{"formula": "Pca2₁ Hf₀.₅Zr₀.₅O₂ with 12.5% Ce on the cation sites", "case": "ε_xx = ε_yy = +2% referred to the polar phase's (111) plane, this phase's own lowest-energy orientation, one SQS realization, Hf₁₄Zr₁₄Ce₄O₆₄", "xc": "r²SCAN+rVV10", "remark": "not checked against measurements", "energy relative to the polar orthorhombic Pca2_1 film [meV per formula unit]": 0.0}
{"formula": "bare monoclinic HfO2(-111)", "case": "F atom (bonded to 2 Hf of the surface; F-surface Hf 2.11 to 2.14 Å) of the adsorbed product of the step WF5* → WF4* + F* (earlier: WF6 dissociates at its bond to F), coverage 0.76 per nm²", "xc": "PBEsol ΔSCF on r²SCAN+rVV10 geometries", "remark": "not checked against measurements; the product may have lower forms", "F 1s XPS chemical shift referenced to the F atom bonded to W in the free WF₆ molecule [eV]": -2.91}
{"formula": "*CH₃CH(CH₃)OH → *CH₃C(CH₃)OH + *H on Ir(111) predosed with chlorine to 7.8 atoms nm⁻²", "case": "surface cell area 1.03 nm²", "xc": "RPBE//rev-vdW-DF2", "remark": "the barrier may be too high, as the path starts above the reactants' lowest state; the search may have missed a lower arrangement of the layer; the barrier may be too low, as DFT didn't follow the whole path; any barrier to entering the layer is left out", "E_TS − E(gas-phase reactant) [eV]": 1.63}
{"formula": "TiN(111), with a full layer of O in the places of the next N", "case": "recoil ejection of N from the surface, N knocked outward at 0° to the surface normal, starting 2.18 Å below the highest atom, 6 N-Ti bonds to the substrate, 0.93 nm² supercell at 0 K", "xc": "r²SCAN molecular dynamics", "remark": "not checked against measurements; it probably has to squeeze past another atom", "minimum recoil energy for ejection [eV]": 17.8, "threshold recoil energy as a multiple of the removal energy without relaxation": 2.19}
{"formula": "α-Al₂O₃", "case": "zinc–gallium complex (Zn_{Al}–Ga_{Al}), charge 0, spin 1/2, about C1 symmetry, nucleus: Al with 6 O at 1.85 to 1.96 Å, 1.92 Å from the atom with the most spin", "xc": "hybrid DFT (HSE06)", "remark": "HSE06, which gave the structure, may spread the hole too far", "²⁷Al quadrupolar coupling constant [MHz]": 3.70, "η_EFG": 0.74, "Voronoi spin population of the atom [electrons]": -0.005, "s-orbital spin population in the atom's PAW sphere [electrons]": -0.002, "l = 1 component of the spin population in the atom's PAW sphere [electrons]": -0.003, "d-projected spin magnetization within the atom's PAW sphere [electrons]": -0.001}
{"formula": "wurtzite AlN", "sg": "P63mc", "case": "Ti on Al's site next to Zn on Al's site, in its lowest form at each charge", "xc": "DFT (r2SCAN)", "remark": "not checked against measurements", "V_rel (q = 0) [Å^3]": 6.3, "rate of change of formation energy with (001) in-plane biaxial tensile strain at charge 0 [meV/%]": -152, "strain coefficient of the formation energy for uniaxial stress along [100], tension positive, charge state q = 0 [meV/%]": -54}
{"formula": "HF/GeO₂(110) (rutile, 3.7 molecules nm⁻² adsorbed on the clean surface)", "case": "1.07 nm² surface cell", "xc": "rev-vdW-DF2//r²SCAN+rVV10", "remark": "sensitive to the slab's thickness", "shift of the vacuum level from the unmodified surface, relative to the potential deep in the slab [eV]": -0.19}
{"formula": "3-layer stack of BN in Ab Ba Ab stacking", "case": "stacking sequence read from the bottom up, capital letters denote anions", "xc": "optB86b-vdW", "remark": "not checked against measurements; this method probably binds layers somewhat too strongly", "interlayer adhesion energy per interface [meV/Å^2]": 24.81}